Computed values

r2SCAN with semicore states gives an O atom (bonded to 3 Ga at 1.84 to 1.88 Å) in amorphous In-Ga-Zn oxide (In:Ga:Zn = 3:2:1) (defect-free, quenched sample 6) (remark: such values missed their lab check; a learned potential made the glass) a ¹⁷O C_Q of 6.25 MHz.
GGA-PBEsol predicts that the band of the symmetric C-H stretch of CH3 bonded to Ga (2 modes per cell) at the reacting site after the step O-SiMe3* + GaMe3 → O-GaMe2* + SiMe4 (earlier: SiMe3(NMe2) binds at O-H and loses NMe2 as HNMe2) on α-cristobalite SiO₂(101) surface with 4.9 single silanol groups per nm² (1.6 nm² cell) (remark: such values missed their lab check in r2SCAN+rVV10; the product may have lower forms) has an intensity-weighted ⟨ν̃_harm⟩ of 2961 cm^-1.
LAK on r2SCAN geometries predicts that an O atom (bonded to 2 In and 2 Ga; 2.84 Å from the defect) at interstitial H (charge +1; as a hydroxyl; nearest metals Ga at 2.4 Å, Ga at 2.5 Å, In at 2.7 Å, Ga at 2.9 Å and Ga at 3.0 Å) in amorphous indium gallium zinc oxide with an atomic ratio of In:Ga:Zn = 2:3:1 (remark: such values missed their lab check; a learned potential made the glass; the sign means little, as η is near 1) has a ¹⁷O C_Q of -2.25 MHz.
RPBE//rev-vdW-DF2 gives the reaction cyclo[CCCHCHCHCH]* → CCHCHCHCHC* on Mo/Si-terminated tetragonal MoSi2(110) (remark: not checked against measurements) a ΔE_rxn (species adsorbed separately) of 0.37 eV.
HISS predicts that near-interface C dangling bond (C_3 back-bonds) at SiO₂/diamond(111) (0.7 Å into the diamond from interface 1, total charge 0, reaction: C• + H2 → C-H + H) (remark: one path at one site in one model; not checked against measurements) has an E_IS relative to neutral DB + H₂(g) of 0.08 eV, a relative energy of the transition state (zero: separated neutral dangling bond and H₂ gas molecule) of 0.69 eV, a ΔE_FS vs. DB⁰ + H₂(g) of 0.03 eV and a reaction energy for infinitely separated reactants and products of -0.03 eV.
GGA-PBEsol gives P at the Se position in ZnSe (charge -1) a diagonal element of the isotropic on-site force-constant matrix of P of 12.6 eV/Å².
r2SCAN+rVV10//rev-vdW-DF2 gives Me-amd release from adsorbed SiI₃N(C(CH₃)(NCH₃))(CH₃) to give adsorbed Me-amd and adsorbed SiI₃ on Ni/Si-terminated NiSi(010) (axes b < a < c) (Me-amd: N,N'-dimethylacetamidinate) (remark: the same calculation in rev-vdW-DF2 missed its lab check; a lower, chelated state may have been missed; the path may rise further; only an estimate, as no saddle converged; further bonds break past the saddle) a transition-state energy relative to the adsorbed reactant of 0.49 eV.
r2SCAN+rVV10 gives a gain peak (mostly the antisymmetric deformation of CH3 bonded to N) in the infrared difference spectrum (after less before, reacting groups only, field normal to the surface, 20 cm-1 line width) of the step Hf(NMe2)4 → Hf(NMe2)3* + NMe2* on pristine AlN(101̄0) (0.9 nm² cell) (remark: the product may have lower forms) an ω_harm of 1512 cm^-1.
LAK on r2SCAN geometries predicts that an O atom (bonded to 3 In; 2.90 Å from the defect) at an O vacancy with one H 2.7 Å away (charge -1; as H on metal; the missing O was bonded to 3 In; the metals nearest to the vacant site are Ga at 1.6 Å, In at 2.1 Å, In at 2.1 Å, In at 2.2 Å and In at 3.9 Å) in amorphous indium gallium zinc oxide with an atomic ratio of In:Ga:Zn = 10:1:1 (remark: such values missed their lab check; a learned potential made the glass; it may ionize in a larger cell; metals trap two of the electrons, and in HSE06 such forms are almost never as stable as charge +1) has a ¹⁷O C_Q of 3.98 MHz.
r2SCAN with half a core hole predicts that an O atom (neighbours Ga at 1.84 Å (which has 4 O), Zn at 1.94 Å (4 O), Zn at 2.20 Å (5 O), Zn at 2.40 Å (5 O); 3.26 Å from the defect) at an O vacancy (charge +2; the missing O was bonded to 2 In and 2 Zn; nearest metals Zn at 2.4 Å, In at 2.6 Å, Zn at 2.6 Å, In at 2.7 Å and In at 3.3 Å) in amorphous indium gallium zinc oxide with an atomic ratio of In:Ga:Zn = 5:1:3 (1 eV broadening, energy scale calibrated to ZnO's measured peak) (remark: not checked against measurements; a learned potential made the glass; includes a lasting rearrangement of the glass) has an absolute height of the 1st of 2 peaks in the oxygen K-edge absorption spectrum of 1.09 Mb and a σ_peak (O K-edge, 2nd of 2 peaks) of 1.06 Mb.
ωB97X-D3(BJ) predicts that the product complex of the gas-phase ligand exchange MoO2F2 + SiH(CH3)3 → MoH(O)2F + SiF(CH3)3 (singlet) has a Si–F distance (bond formed in the reaction) of 1.66 Å and a Si-F Mayer bond order (bond formed by the reaction) of 0.83.
GGA-PBEsol predicts that the band of the antisymmetric Si-N stretch of N bonded to Hf and two Si (one mode per cell) at the reacting site before the step N-H* + N-HfCl3* → (N)2HfCl2* + HCl (earlier: HfCl4 binds at N-H and loses Cl as HCl) on β-Si₃N₄(0001) surface terminated with 6.0 NH₂ and 6.0 NH per nm² (1.5 nm² cell) has a mean length of the bonds involved in the stretch of 1.708 Å.
harmonic transition-state theory on r2SCAN+rVV10//rev-vdW-DF2 gives the reaction Al(N(CH3)2)2Cl* → Al(N(CH3)2)2* + Cl* on Al/Cu-terminated η2-CuAl(001) (axes b < c < a) (remark: the same calculation in rev-vdW-DF2 missed its lab check on barriers) a log10 k_f(200 °C) in s⁻¹ of 3.1, a log10 k_f(300 °C) in s⁻¹ of 4.8, a log10 k_f(400 °C) in s⁻¹ of 6.1, a log₁₀(k_−1/s⁻¹), reverse step, per site with θ = 1 for each reacting adsorbate, T = 300 °C of 5.3 and a log10 of the reactive sticking coefficient at 300 °C of 0.0.
r2SCAN on HSE06 geometries predicts that Mg at the Al position neighboring the H interstitial in theta-Al₂O₃ in #12 (charge -1, spin 1/2, on the Al site with 6 O at a mean 1.93 Å, about C1 symmetry, nucleus: Mg with 6 O at 1.97 to 2.12 Å, part of the defect, 2.52 Å from the atom with the most spin) (remark: this charge is never the stable one) has a ²⁵Mg quadrupolar coupling constant C_Q of 5.56 MHz and a Voronoi spin population of the atom of -0.002 electrons.
LAK on r2SCAN geometries gives a Ga atom (bonded to 4 O; 3.31 Å from the defect) at an O vacancy holding one H (charge -1; as H on metal; the missing O was bonded to 1 In and 2 Ga; nearest metals Ga at 1.5 Å, In at 1.6 Å, Ga at 2.3 Å, Ga at 3.3 Å and In at 3.4 Å) in amorphous ternary oxide containing indium and gallium in a mole ratio of 1 to 2 (remark: such values missed their lab check; a learned potential made the glass; metals trap two of the electrons, and in HSE06 such forms are almost never as stable as charge +1) a C_Q (e²qQ/h) of ⁷¹Ga of 14.9 MHz.
PW6B95-D3(BJ)//ωB97X-D3(BJ) predicts that the ligand-exchange pathway from GaH₂F + BH₃ to GaH₃ + BH₂F in the gas phase (remark: not checked against measurements) has a reaction enthalpy ΔH_r (298 K) of -50.3 kJ/mol.